First-principles data

Task: estimate the r2SCAN result for Ta₂Nb₂C₃As₂ (space group P6₃/mmc, no. 194).
Answer: formation energy from the elements -0.5 eV atom⁻¹

Q: What does r2SCAN give for titanium dioxide (space group P2₁/m, no. 11)?
A: The mass per unit volume is 3.80 g/cm3, the E_hull (compound itself excluded from the hull) is 112 meV atom⁻¹ and the cohesive energy (E_coh) is 6.67 eV atom⁻¹.
In the lab, TiO2 (phase not stated) shows a density of 4.26 g/cm³. In the lab, TiO2 (rutile, P42/mnm) shows a cohesive energy of 6.5805 eV per atom (0 K).